Cr2IrN (chromium iridium nitride) in R3m by DFT (r2SCAN) => ΔEf -0.45 eV atom⁻¹
Nd2CoMnO6 in P21/c by r²SCAN+U => elastic stiffness constant C46 -0.6 GPa
Sc5PdAl4 intermetallic in P4/mmm by DFT (r2SCAN) => shortest Sc–Pd bond length 2.86 Å, shortest Sc–Al bond length 2.92 Å
RhCu8 intermetallic in I4/mmm by DFT (r2SCAN) => zz component of the Rh electric-field-gradient tensor in its principal axis system 0.92 ×10²¹ V/m², rhodium electric field gradient (EFG) asymmetry parameter 0.00
Mn4AuS8 (manganese gold sulfide) in F-43m by DFT (r2SCAN) => CIE L* 67, CIELAB a* 2, colour coordinate b* -2, C*ab 3
C10H22O4 in P2_1/c by r²SCAN+rVV10 => cell volume per atom 7.4 Å³ per atom
AcNiOsO6 (actinium nickel osmium oxide) in P312 by r²SCAN+U => hull distance 24 meV per atom, density ρ 7.67 g cm⁻³, ΔHf (incl. SOC) -1.950 eV atom⁻¹
Y3PdSn3Ge2 (yttrium palladium tin germanide) in P-62m by DFT (r2SCAN) => imaginary dielectric function ε2 (interband only) at 3 eV 15, imaginary dielectric function ε2 (interband only) at 5 eV 8.4
FePdTe4 in P2/m by r²SCAN+rVV10 => d ln μ/d ln V of the magnetic moment μ 0.74, hydrostatic bulk modulus 46.8 GPa
MgMn3Pd4 intermetallic in Fmmm by DFT (r2SCAN) => density of states at the Fermi energy 0.17 per eV per atom
Mn3Ni4Sn intermetallic in R-3m by DFT (r2SCAN) (remark: metallic, and in good metals electrons carry most of the heat) => bulk modulus divided by modulus of rigidity 2.83, vl 5.18 km s⁻¹, transverse wave speed cT 2.54 km s⁻¹, average speed of sound 2.85 km s⁻¹, θD 360 K, minimum phonon thermal conductivity 1.0 W/(m K)
TlCr2Se4 (thallium chromium selenide) in P2/m by r²SCAN+rVV10 => ΔEf -0.69 eV atom⁻¹